Simulation summary

PBE run on Ca2Co3Ge2 (Pmma) finished: formation energy = -0.31 eV per atom
optPBE-vdW run on Be2SnPbAs4 (I-4) finished: formation energy = -0.12 eV per atom
PET-MAD-S 1.6 (machine-learned potential) run on Pd6PTe2 (I4mm) finished: formation energy = -0.26 eV per atom
LAK run on SnSTe (R-3m) (remark: doubtful: it includes the strain energy of another functional's geometry) finished: formation energy = -0.14 eV per atom
HSE06 run on Ba2AuN (R-3m) (remark: doubtful: it includes the strain energy of another functional's geometry) finished: formation energy = -0.54 eV per atom
BLYP run on CaPt3Si2 (P6/mmm) finished: formation energy = -0.77 eV per atom
r2SCAN run on BaSrMg5Cu5 (Pmmm) finished: formation energy = -0.02 eV per atom
HSE06 run on Ir2NiSn (P4/mmm) (remark: doubtful: it includes the strain energy of another functional's geometry) finished: formation energy = -0.08 eV per atom